Calculated properties

scandium digermanide (space group Cmcm, no. 63)
functional: DFT-PBEsol
remark: without LO-TO splitting
highest optical phonon frequency at Γ: 278 1/cm

KSeO$_4$ (space group P$\bar{1}$, no. 2)
functional: HISS
remark: without LO-TO splitting
highest optical phonon frequency at Γ: 1056 1/cm

LaCo2PbSi (space group I4mm)
functional: DFT-PBEsol
remark: without LO-TO splitting
highest optical phonon frequency at Γ: 401 1/cm

Pb$_3$Hg$_5$S$_6$Se$_2$ (space group P3m1, no. 156)
functional: PET-OMat-S (machine-learned potential)
remark: without LO-TO splitting
highest optical phonon frequency at Γ: 249 1/cm

B$_2$NAs (space group P$\bar{4}$m2, no. 115)
functional: DFT-PBEsol
remark: without LO-TO splitting
highest optical phonon frequency at Γ: 835 1/cm

K$_3$RbMgAs$_2$ (space group R3m, no. 160)
functional: SevenNet-0 (machine-learned potential)
remark: without LO-TO splitting
highest optical phonon frequency at Γ: 330 1/cm

rock-salt NbC (space group Fm-3m), +0.75% uniaxial strain along [111]
functional: optB88-vdW
remark: without LO-TO splitting
highest optical phonon frequency at Γ: 504 1/cm
measured: unstrained NbC (Fm-3m): zone-centre TO phonon 17 THz (zone-centre optical mode, TO and LO not distinguished)

HfSH$_2$ (space group R3m, no. 160)
functional: PET-OMAD-S (machine-learned potential)
remark: without LO-TO splitting
highest optical phonon frequency at Γ: 1428 1/cm